Simulation summary

Q: What does RPBE//rev-vdW-DF2 give for adsorbed Ti(CH3)Cl on Si–Ti-terminated C54-TiSi2(131) (lattice constants ordered a < b < c) (remark: the same calculation in rev-vdW-DF2 missed its lab check)?
A: The formation energy (reference phases: Ti(s), CH4(g), HCl(g), H2(g)) is -2.28 eV.

Q: What does r²SCAN molecular dynamics give for the recoil ejection of AlF from the surface of initially bare Al(110), then modified (added F: 8.9 per nm²) (kick along the outward normal to the group AlF as a whole, which has 4 Al-F and 1 Al-Al bonds to the surface and whose Al lies 1.43 Å below the highest atom, 0.90 nm² cell at 0 K, one trajectory after a recoil of 11.63 eV)?
A: The change in potential energy ΔU at t = 7.77 fs is 1.48 eV, the change in potential energy ΔU at t = 15.92 fs is 3.82 eV, the change in potential energy ΔU at t = 26.68 fs is 5.10 eV, the change in potential energy ΔU at t = 37.68 fs is 5.62 eV, the change in potential energy ΔU at t = 50.56 fs is 5.60 eV and the change in potential energy ΔU at t = 65.28 fs is 6.41 eV.

Task: estimate the r²SCAN result for F on N's site next to Li on Ga's site in wurtzite GaN (space group P63mc) (charge 0, Cs symmetry, atom: the defect's Li, with 3 N and 1 F as neighbours).
Answer: on-site IFC along the stiffest principal axis (rest of the lattice fixed) 7.28 eV/Å², on-site force constant along the intermediate principal axis (all other atoms fixed) 6.81 eV/Å² and on-site force constant along the softest direction (all other atoms fixed) 3.15 eV/Å²

Task: estimate the HSE06 ΔSCF on r²SCAN geometries result for the complex formed by a Be atom occupying a Ga lattice site and a Ge atom occupying a Ga lattice site (Be_{Ga}–Ge_{Ga}) in beta-gallium(III) oxide (charge 0, on the Ga site with 4 O at 1.84 to 1.87 Å, atom: Ge with 4 O at 1.76 to 1.79 Å, part of the defect) (remark: such values missed their lab check).
Answer: Ge 2p BE shift referenced to the germanium-on-gallium defect with charge +1 -0.44 eV

Q: What does r²SCAN give for an O atom (bonded to 4 Ga; 3.45 Å from the defect) at interstitial H (charge +1; as a hydroxyl; nearest metals Ga at 2.5 Å, In at 2.6 Å, Ga at 2.6 Å, In at 2.7 Å and In at 2.9 Å) in amorphous InGaO_x (In/Ga = 1/2) (remark: not checked against measurements; a learned potential made the glass; without the cell's charged background, about 0.2 eV higher per unit of positive charge; with the core hole its sign may differ)?
A: The initial-state ΔBE(O 1s) vs. the O mean in the defect-free film is 0.43 eV and the initial-state O 1s core-level shift (CLS) from the same atom's binding energy in the pristine structure is -0.09 eV.

Q: What does ωB97M-V/C-PCM//B3LYP-D4 give for the aqueous reaction H3PO4 + H4O7Si4 (SMILES O[Si]12O[SiH]3O[SiH](O[SiH](O3)O1)O2) → H7O11PSi4 (SMILES O=P(O)(O)O[Si]1(O)O[SiH]2O[SiH](O)O[SiH](O2)O1) (undissociated molecules at 1 mol/L in pure water, no explicit solvent) (remark: checked against only a few measurements)?
A: The ΔG_rxn at 25 °C is -51.7 kJ mol⁻¹.

Task: estimate the r²SCAN+rVV10 on rescaled r²SCAN geometries result for an interstitial S atom (S_{i}) in titanium (space group P63/mmc, no. 194) (P_H2S = P_H2 = 1 bar, solid solution only, compounds not considered) (remark: not checked against measurements; beyond the dilute limit, so only a formal value).
Answer: base-10 logarithm of the solid solubility of sulfur at 100 °C in atoms per matrix atom 24.7, base-10 logarithm of the solid solubility of sulfur at 400 °C in atoms per matrix atom 12.4 and base-10 logarithm of the solid solubility of sulfur at 800 °C in atoms per matrix atom 6.8

Task: estimate the HSE06 on r²SCAN geometries result for a Zn atom (bonded to 4 O; to 5 O without the defect; 2.87 Å from the defect) at an O vacancy with one H 2.9 Å away (charge -1; as H on metal; the missing O was bonded to 1 In and 3 Zn; the metals nearest to the vacant site are Zn at 1.5 Å, Zn at 1.6 Å, Zn at 1.9 Å, In at 2.7 Å and In at 2.9 Å) in amorphous In-Zn oxide (In:Zn = 1:2) (remark: such values missed their lab check; a learned potential made the glass; metals trap two of the electrons, and in HSE06 such forms are almost never as stable as charge +1).
Answer: C_Q(⁶⁷Zn) -19.2 MHz

Task: estimate the ωB97M-V/SMD//B3LYP-D4 result for Si-H bond oxidation by H2O2 together with HF in water, with the Si(SiH3)(OH)2-H cluster representing silicon (+3 explicit H2O, [preassociated etchant] = 1 M, stepwise oxidation) (remark: this method missed its lab check; probably too high, as this functional overestimates saddles with a long O-O bond).
Answer: ΔG(TS2) relative to separated reactants at 25 °C, H–O forms, Si–H breaks, O–O breaks and 2 H transfers 115.6 kJ mol⁻¹

Task: estimate the r²SCAN ΔSCF on r²SCAN+rVV10 geometries result for an N atom (in a molecule with no bond to the surface; bonded to C and N; accepting 2 H bonds from O) of intact adsorbed 1,2,4-triazole on hydroxylated (0001) surface of α-Al2O3 with a bridging OH density of 15.3 nm⁻² (surface concentration Γ = 0.73 nm⁻²).
Answer: N 1s binding energy (referenced to the vacuum level of the adsorbate-free surface, calibrated to one measured line) 404.41 eV

Task: estimate the rev-vdW-DF2 result for ZrCp2 adsorbed on Al-terminated D023-ZrAl3(110).
Answer: smallest bond length between Zr of the adsorbate and Al of the surface 2.86 Å, smallest bond length between C of the adsorbate and Al of the surface 2.29 Å, longest Zr-C bond length in the adsorbate 2.85 Å and d_max(C-C) within the adsorbate 1.44 Å

Q: What does PBEsol give for polar orthorhombic (Pca21) HfO2 with Al on 12.5% of the cation sites and W on 6.25% of the cation sites (stress-free, one quasi-random Hf26Al4W2O64 cell, single domain, axis 1 the long one and 3 along the polarization as counted from fluorite) (remark: not checked against measurements)?
A: The elastic stiffness constant C44 is 72 GPa, the elastic stiffness constant C55 is 45 GPa and the elastic stiffness constant C66 is 94 GPa.

Q: What does optB88-vdW on rev-vdW-DF2 geometries give for an ordered monolayer of the alcohol C10H5F17O (R-OH → RO* + H*, R = 1H,1H,2H,2H-perfluorodecyl, H* on a surface anion) on bare wurtzite ZnO(10-10) (2.39 molecules per nm², 2 per cell) (remark: not checked against measurements; protons moved, so the layer isn't quite the equation's product)?
A: The ΔE_rxn per molecule (vs uncoated surface + gas, negative if favourable) is -2.49 eV.

Q: What does r²SCAN give for Si on C's site next to Ti on Si's site in 4H-SiC (space group P63mc) (in its lowest form at each charge) (remark: not checked against measurements)?
A: The lowest principal elastic dipole moment at charge +1 and EF = Ev (positive sign: defect expands the lattice) is 5.1 eV, the intermediate principal value of the elastic dipole tensor (positive = expansive) for charge state +1, Fermi level at the VBM is 36.5 eV and the highest elastic dipole principal value for the defect with charge +1, Fermi level at the top of the valence band (expansion positive) is 36.5 eV.

Task: estimate the HSE06 result for (V_N + O) near the interface of GaN(1-100) with overlying SiO2 (z = 0.5 Å into GaN, with z = 0 at interface 1) (remark: one site in one model; this method missed its lab check).
Answer: a_iso (69Ga, atom with the most spin, q = 0) 3591.7 MHz

Task: estimate the r²SCAN ΔSCF result for the complex formed by a Ga atom occupying an In lattice site and a W atom occupying an In lattice site (Ga_{In}–W_{In}) in bixbyite indium(III) oxide (charge +3, on the In site with 6 O at 2.13 to 2.23 Å, atom: Ga with 5 O at 1.89 to 2.07 Å, part of the defect) (remark: such values missed their lab check, which had only other elements).
Answer: Ga 2p BE shift referenced to the gallium-on-indium defect with charge 0 1.13 eV, initial-state component of the Ga 2p XPS chemical shift, referenced to gallium substituting for indium in the 0 charge state 1.16 eV and final-state screening term in ΔEB(Ga 2p) relative to Ga_In(q = 0) -0.03 eV

Q: What does harmonic transition-state theory on optB88-vdW//rev-vdW-DF2 give for *HCOOH → *CHOH + *O on PF3*-precovered Ru(0001), 2.9 PF3* nm⁻² (slab area 1.02 × 10⁻¹⁴ cm² per cell) (remark: the same calculation in rev-vdW-DF2 missed its lab check on clean surfaces' barriers; an adsorbed state may be short-lived)?
A: The log10(k_rev/s⁻¹) at 300 °C, per site at unit coverages is 2.4.

Task: estimate the PBEsol result for polar orthorhombic (Pca21) Hf0.5Zr0.5O2 with Gd on 6.25% of the cation sites and compensating vacancies on 1.56% of the O sites (film orientation (001), biaxial strain +2%, one Hf15Zr15Gd2O63 SQS, switching path: uniform, via tetragonal) (remark: not checked against measurements; the tetragonal structure is no minimum here, so the path may pass by others).
Answer: energy of the polarization-reversed state with respect to the starting state, for a fixed dopant arrangement 17.4 meV per formula unit and spontaneous polarization Ps (half the switched charge along c) 42.4 μC cm⁻²

Q: What does HSE06 give for the complex formed by a C atom occupying an O lattice site and a Lu atom occupying a Hf lattice site (C_{O}–Lu_{Hf}) in monoclinic hafnia (space group P21/c, no. 14) (charge 0, spin 1/2, on the O site with 3 Hf at a mean 2.08 Å, about C1 symmetry, nucleus: C with 1 O at 1.47 Å and 2 Hf at 2.14 to 2.22 Å, part of the defect and with the most spin)?
A: The A_iso(¹³C) is 81.9 MHz, the b(¹³C) (where A∥ = a + 2b) is 64.7 MHz, the Voronoi atomic spin population ρ is 0.723 electrons, the local s-channel spin population (PAW-sphere projection) is 0.024 electrons and the net p-electron spin within the atom's projector augmented-wave sphere is 0.348 electrons.

Q: What does r²SCAN give for a free-standing 0.45 nm diameter [100] nanowire of ditantalum silicide (space group I4/mcm, no. 140) (6 atoms/cell, cell formula Ta4Si2)?
A: The broken-bond fraction of the ideal bulk-truncated structure (bulk bonds ≤ 3.16 Å) is 58 % and the fraction of atoms with CN < CN_bulk in the ideal bulk-truncated structure is 100 %.

Q: What does r²SCAN give for the complex formed by a N atom occupying an O lattice site and an interstitial Li atom (N_{O}–Li_{i}) in alpha-quartz silica (space group P3221, no. 154) (energetically preferred configuration in each charge state) (remark: not checked against measurements)?
A: The relaxation volume of the defect with charge 0 is 11.6 Å³, the formation energy sensitivity to equibiaxial tensile strain in the (001) plane for the defect with charge 0, ∂E_form/∂ε is -60 meV/%, the rate of change of the formation energy with uniaxial-stress tensile strain along [100], q = 0, lowest value over orientations is -35 meV/% and the strain derivative of the defect formation energy for uniaxial stress along [100] (tensile strain positive), charge state 0, maximum over defect orientations is -19 meV/%.

Task: estimate the RPBE//r²SCAN+rVV10 result for the reaction Zr* + 4 F* + 2 iPrOH(g) → ZrF2(OiPr)2(g) + 2 HF(g) at the added Zr atom (originally bonded to 6 F) on β-ZrF4(100) with one added ZrF4 unit (periodic surface cell, 1.54 nm² in area) (remark: r2SCAN+rVV10 missed its lab check on which materials etch).
Answer: ΔE_rxn per atom removed (overall reaction) 0.74 eV

Task: estimate the HSE06 result for O_i in an m-HfO2(010) stack with Mo(110) electrodes on both sides (sheet concentration of 9.4×10¹³ cm⁻² in monoclinic-phase HfO2, located 6.2 Å from the electrode's outer atomic plane at interface 1) (remark: one site in one model; the defect moves or rebonds away from this site; only one void was searched; not checked against measurements).
Answer: formation energy at the metal gate Fermi level, chemical potential from O2 molecules -4.11 eV

Task: estimate the r²SCAN result for a Ga atom (bonded to 5 O; 2.73 Å from the defect) at interstitial H (charge -1; as a hydroxyl; nearest metals Zn at 2.4 Å, Zn at 2.6 Å, Ga at 2.7 Å, In at 2.7 Å and In at 3.0 Å) in amorphous In-Ga-Zn-O (In:Ga:Zn = 3:2:1) (remark: not checked against measurements; a learned potential made the glass; metals trap two of the electrons, and in HSE06 such forms are almost never as stable as charge +1; includes a lasting rearrangement of the glass; without the cell's charged background, about 0.2 eV higher per unit of positive charge; with the core hole its sign may differ).
Answer: initial-state ΔBE(Ga 1s) vs. the Ga mean in the defect-free film 0.28 eV and initial-state Ga 1s core-level shift (CLS) from the same atom's binding energy in the pristine structure -0.18 eV

Task: estimate the r²SCAN result for cadmium sulphide (space group F-43m, no. 216) (pure shear stress on the (111) plane in the [11-2] direction).
Answer: linear-elastic shear modulus 11.8 GPa

Task: estimate the r²SCAN on HSE06 geometries result for the complex formed by a B atom occupying an Al lattice site and a Ca atom occupying an Al lattice site (B_{Al}–Ca_{Al}) in wurtzite aluminum nitride (charge +1, spin 1, about C1 symmetry, nucleus: N with 3 Al at 1.90 to 1.92 Å and 1 Ca at 2.25 Å, 3.15 Å from the atom with the most spin) (remark: in a test radical the isotropic part was over 25% off the all-electron value).
Answer: isotropic hyperfine parameter A_iso of ¹⁴N 20.3 MHz and ¹⁴N dipolar HFCC A_dip (A∥ = A_iso + 2A_dip) 16.6 MHz

Q: What does HISS give for a Co atom occupying a Ti lattice site (Co_{Ti}) in tetragonal STO (space group I4/mcm, no. 140) (total spin moment of 3 μB in the 0 charge state and 4 μB in the -1 charge state, with a metastable structure in the 0 charge state) (remark: depends on the cell's size; may include a distortion of the host itself; such barriers missed their lab check, and real ones can be far lower)?
A: The classical barrier to electron trapping by the defect in charge state 0, from configuration-coordinate curves is 0.81 eV.

Task: estimate the r²SCAN+rVV10 result for wurtzite-phase GaN in which phosphorus occupies 8.33% of the anion positions (Ga48P4N44 supercell, cell shape and volume relaxed to zero stress) (remark: not checked against measurements).
Answer: stiffened longitudinal acoustic velocity along c 8.00 km/s

Task: estimate the RPBE//rev-vdW-DF2 result for the reaction CoCl2* → CoCl* + Cl* on Al/Co-terminated CoAl(110) precovered with 6.6 CH3 per nm² (0.91 nm² cell) (remark: this method puts whole depositions too far uphill; the layer rearranges into a higher form than its reference, and a lower one may exist).
Answer: ΔEr (each adsorbed species calculated separately) 0.31 eV

Q: What does RPBE give for Co diffusion along the Σ27 (115)[1-10] symmetric tilt grain boundary in fcc Cu (remark: the same calculation in r2SCAN missed its lab check)?
A: The segregation energy, E_seg, with respect to the most stable bulk site in Cu (negative for attraction) is 0.03 eV.

Q: What does r²SCAN give for the complex formed by an Al atom occupying a La lattice site and a Hf atom occupying a La lattice site (Al_{La}–Hf_{La}) in A-lanthana (energetically preferred configuration in each charge state) (remark: not checked against measurements)?
A: The relaxation volume at charge +1, Fermi level at the top of the valence band is -10.2 Å³, the ΔV_rel (q = +1, EF = EC) is -9.9 Å³, the strain derivative of the defect formation energy, dE_f/dε, for biaxial tension in the (001) plane, q = +1, EF at the VBM is 417 meV/%, the dE_f/dε for uniaxial stress ∥ [100] (ε > 0 in tension, q = +1, EF = E_VBM, min. over orientations) is 69 meV/% and the max. dE_f/dε over orientations (uniaxial stress ∥ [100], tensile ε > 0, q = +1, EF = E_VBM) is 87 meV/%.

Task: estimate the r²SCAN+rVV10 result for the reaction Si-O + HCl → Si-Cl + H-O of one molecule with one Si-O bond in vitreous Hf2Si2O5N2 (at one 1.58 Å bond of the attacked SiO4 unit, selected for low transition-state energy, the leaving O bridging 1 Si and 1 Hf at an angle of 139°) (remark: this method missed its lab check on reaction energies; a learned potential made the glass; other bonds change too; the search is unsure in glasses with a metal; the molecule splits at another bond first; the attacked bond doesn't fully break).
Answer: Gibbs free energy of reaction at 25 °C with each gas at 1 bar 1.08 eV, Gibbs free energy of reaction at 400 °C with each gas at 1 bar 1.67 eV and Gibbs free energy of reaction at 900 °C with each gas at 1 bar 2.44 eV